First-principles data

Ni2ZnPb4 [#12] by PBEsol -> density of states N(E) averaged over approximately EF ± 0.4 eV 0.480 states/eV per atom
Ir7In [#225], V_Ir^× (next to 2 In and 10 Ir), supercell size: 32 atoms by vdW-DF-cx -> density of states N(E) averaged over approximately EF ± 0.4 eV 0.845 states/eV per atom
BaPt4Si4 [#87], Sr_Ba, 1 in every 4 substituted by r²SCAN -> density of states N(E) averaged over approximately EF ± 0.4 eV 0.252 states/eV per atom
AlB2-type TaB2, Br_B, 1 in every 16 substituted by r²SCAN -> density of states N(E) averaged over approximately EF ± 0.4 eV 0.278 states/eV per atom
Nb2CN [#194], B_C, 1 in every 8 substituted by r²SCAN+SOC -> density of states N(E) averaged over approximately EF ± 0.4 eV 0.366 states/eV per atom
La6Sn2NO [#225] by PBEsol -> density of states N(E) averaged over approximately EF ± 0.4 eV 0.761 states/eV per atom
Hf2Ni [#140], Cu_Ni, x_Cu = 25% by LDA -> density of states N(E) averaged over approximately EF ± 0.4 eV 1.031 states/eV per atom
ordered Hf0.5Zr0.5S1.75Te0.25 [#6], Cl_S (site 3 of 7), 1 in every 14 substituted by LDA -> density of states N(E) averaged over approximately EF ± 0.4 eV 0.284 states/eV per atom
ordered Hf0.5Ti0.5Br3 [#162], V_Br^×, supercell size: 24 atoms by rVV10 -> density of states N(E) averaged over approximately EF ± 0.4 eV 0.435 states/eV per atom, spin polarization around the Fermi energy 58.72 %, net μ_spin per cell 2.989 Bohr magnetons, largest local spin magnetic moment μ_spin 1.037 Bohr magnetons
ZrIr2Pd [#123] by HSE06 -> density of states N(E) averaged over approximately EF ± 0.4 eV 0.519 states/eV per atom
Pt2Si [I4/mmm], Mn substituting for Si, 1 in 8 by r²SCAN+rVV10 (remark: doubtful: the cell's symmetry or starting geometry may have kept it from a lower structure) -> density of states N(E) averaged over approximately EF ± 0.4 eV 0.333 states/eV per atom
BaSi2 [#191], Au_Si, x_Au = 12.5% by HSE06 -> density of states N(E) averaged over approximately EF ± 0.4 eV 0.338 states/eV per atom
PtZn7 [#225] by PBEsol -> density of states N(E) averaged over approximately EF ± 0.4 eV 0.254 states/eV per atom
Ba3PdSn3 [#2] by vdW-DF2 -> density of states N(E) averaged over approximately EF ± 0.4 eV 0.593 states/eV per atom
Y4GaTeSe2 [#10], V_Se^× (site 2 of 2), supercell size: 32 atoms by r²SCAN -> density of states N(E) averaged over approximately EF ± 0.4 eV 0.401 states/eV per atom
YRh2Sn [#194], Sb_Sn, 1 in every 8 substituted by BEEF-vdW -> density of states N(E) averaged over approximately EF ± 0.4 eV 0.731 states/eV per atom
Y2AgZn4Al3 [C222] by PBEsol (remark: doubtful) -> density of states N(E) averaged over approximately EF ± 0.4 eV 0.390 states/eV per atom
Cd4FeOTe2Se2 [#5] by r²SCAN (remark: doubtful: the run may have ended in a false, metastable or unconverged electronic or spin state) -> density of states N(E) averaged over approximately EF ± 0.4 eV 0.278 states/eV per atom, spin polarization around the Fermi energy -97.53 %
Hf2Ge [#140], Au_Ge, 1 in every 8 substituted by HSE06 -> density of states N(E) averaged over approximately EF ± 0.4 eV 0.452 states/eV per atom
Ir2NiGa [#225], Ru_Ir, 1 in every 16 substituted by AM05 -> density of states N(E) averaged over approximately EF ± 0.4 eV 1.080 states/eV per atom, spin polarization around the Fermi energy -14.74 %, net μ_spin per cell 10.59 Bohr magnetons, largest local spin magnetic moment μ_spin 0.676 Bohr magnetons
L12 Mn3Ge, Cu_Ge, 1 in every 8 substituted by PBEsol -> density of states N(E) averaged over approximately EF ± 0.4 eV 1.213 states/eV per atom, spin polarization around the Fermi energy 46.08 %, net μ_spin per cell 37.05 Bohr magnetons, largest local spin magnetic moment μ_spin 1.721 Bohr magnetons
LaYAgZn [#99] by PBEsol -> density of states N(E) averaged over approximately EF ± 0.4 eV 0.929 states/eV per atom
L12 Ni3Ge [Pm-3m], Pd substituting for Ge, 1 in 8 by r²SCAN+rVV10 -> density of states N(E) averaged over approximately EF ± 0.4 eV 0.781 states/eV per atom, spin polarization around the Fermi energy -30.51 %, net μ_spin per cell 4.396 Bohr magnetons, largest local spin magnetic moment μ_spin 0.209 Bohr magnetons
InNiSb [F-43m], neutral Sb vacancy, 24-atom cell by r²SCAN+rVV10 -> density of states N(E) averaged over approximately EF ± 0.4 eV 0.382 states/eV per atom
MnCo2Ge [#225], As_Co, x_As = 25% by PBEsol -> density of states N(E) averaged over approximately EF ± 0.4 eV 0.919 states/eV per atom, spin polarization around the Fermi energy -26.86 %, net μ_spin per cell 7.774 Bohr magnetons, largest local spin magnetic moment μ_spin 2.845 Bohr magnetons
ZrTa6W [#200] by PBEsol -> density of states N(E) averaged over approximately EF ± 0.4 eV 1.088 states/eV per atom
HfRh4Zn2Al [P4/mmm], In substituting for Al, 1 in 4 by r²SCAN+D3(BJ) -> density of states N(E) averaged over approximately EF ± 0.4 eV 0.230 states/eV per atom
CaScAu4Al2 [#166], V_Au^× (10-fold site), supercell size: 32 atoms by MN15-L -> density of states N(E) averaged over approximately EF ± 0.4 eV 0.400 states/eV per atom
ordered In0.75Ga0.25P0.25Sb0.75 [#160], Se_P, 1 in every 4 substituted by PBEsol -> density of states N(E) averaged over approximately EF ± 0.4 eV 0.129 states/eV per atom
La2Pd3InSi4 [#115] by MS-PBEl -> density of states N(E) averaged over approximately EF ± 0.4 eV 0.318 states/eV per atom
Ti4Mo5 [Fmmm] by PBEsol -> density of states N(E) averaged over approximately EF ± 0.4 eV 1.211 states/eV per atom
Be2Nb3 [#127], vanadium incorporated on the Nb sublattice (12-fold site), 1 in every 18 substituted by r²SCAN -> density of states N(E) averaged over approximately EF ± 0.4 eV 0.913 states/eV per atom